First-principles data

ordered In0.4Ga0.6As (space group R3m, rhombohedral) by DFT-PBE → volume 26.1 Å³ per atom